monoclinic In$_2$SnGeS$_4$ (P2/m) by MACE-MPA-0 (machine-learned potential) (remark: without LO-TO splitting) => highest-frequency Γ mode without LO–TO splitting 203 1/cm